Calculated properties

| Crystal | Space group | Theory | Mean Bader charge (Ta) [e] | Mean Bader charge (W) [e] | Mean Bader charge (P) [e] | Mean Bader charge (O) [e] |
|---|---|---|---|---|---|---|
| Ta₃WP₆O₂₄ | #146 | r²SCAN+U | 3.18 | 2.25 | 3.92 | -1.47 |